First-principles data

Crystal & Symmetry & System & Functional & Result \\
\hline
Mo2Mn3Si & R-3m & - & PBEsol & min. optical phonon freq. at Γ (imag. as negative) 132.4 1/cm \\
Rb2K2Sr3CaBi4 & Fmm2 & - & r²SCAN & min. optical phonon freq. at Γ (imag. as negative) 32.15 1/cm \\
Mg2Hg2S3Se & P3m1 & lattice fixed to that of Mg2Cd2S3Se & r²SCAN & min. optical phonon freq. at Γ (imag. as negative) 20.97 1/cm \\
Zn2AsBr & I-42d & - & optPBE-vdW & min. optical phonon freq. at Γ (imag. as negative) 29.97 1/cm \\
NiIr3Co4 & C222 & - & PBEsol & min. optical phonon freq. at Γ (imag. as negative) 98.45 1/cm \\
LiScNiSi & F-43m & +2.4% equibiaxial strain in (001) & rev-vdW-DF2 & min. optical phonon freq. at Γ (imag. as negative) 192.7 1/cm \\
YInF4 & C2/c & lattice fixed to that of ScInF4 & PBEsol & min. optical phonon freq. at Γ (imag. as negative) 33.97 1/cm; one-third of the trace of the high-frequency dielectric tensor 3.376; direction-averaged n(0) 1.837 \\
Ba3OS2 & P-3m1 & +2.4% uniaxial strain along [1-100], other dimensions held & r²SCAN & min. optical phonon freq. at Γ (imag. as negative) 26.89 1/cm \\
MgZn4S3Te2 & Imm2 & - & r²SCAN & min. optical phonon freq. at Γ (imag. as negative) 42.22 1/cm; one-third of the trace of the high-frequency dielectric tensor 5.982; direction-averaged n(0) 2.446 \\
YAg2Al3 & P6/mmm & - & BLYP & min. optical phonon freq. at Γ (imag. as negative) 58.67 1/cm \\
In2Ga4AsP3Sb2 & C2 & lattice fixed to that of In2Al4AsP3Sb2 & PET-OMat-S+D3(BJ) (machine-learned potential) & min. optical phonon freq. at Γ (imag. as negative) 39.96 1/cm \\
FeAu & P4/nmm & - & PBEsol & min. optical phonon freq. at Γ (imag. as negative) 87.76 1/cm \\
Pt2Ge2TeS & P2_1 & - & PET-OMAD-S (machine-learned potential) & min. optical phonon freq. at Γ (imag. as negative) 84.47 1/cm \\
Ga2Al2NSb3 & R3m & - & r²SCAN & min. optical phonon freq. at Γ (imag. as negative) -87.45 1/cm \\
NiCuPb2 & P-3m1 & lattice fixed to that of NiCuSb2 & HSE06 & min. optical phonon freq. at Γ (imag. as negative) 101.1 1/cm \\
PdPtB2 & I-4m2 & at 4.5 GPa & r²SCAN & min. optical phonon freq. at Γ (imag. as negative) 108.5 1/cm \\